We ran r2SCAN+SOC on Al3ZrHfSc (Imm2) (remark: doubtful: it includes the strain energy of another functional's geometry) and found that its energy of mixing from ScZr2Al3 and ScHf2Al3 in the Imma structure is -0.005 meV/atom.